| crystal | symmetry | method | result |
|---|---|---|---|
| potassium beryllium tin fluoride K2BeSnF6 | P1 | HSE06 | computed least direct gap 5.95 eV; computed band gap with spin-orbit coupling 5.89 eV; computed least direct gap with spin-orbit coupling 5.93 eV |
| SrCuH2F8 | P-1 | r2SCAN | volume 11.5 Å³ per atom |